Calculated properties

Task: estimate the PET-MAD-S 1.6 (machine-learned potential) result for Cs4GaI5 (I4, #79).
Answer: volume 54.5 Å³/atom

Task: estimate the PET-OMat-S (machine-learned potential) result for Ga3AlSeS5 (Cm).
Answer: volume 23.2 Å³/atom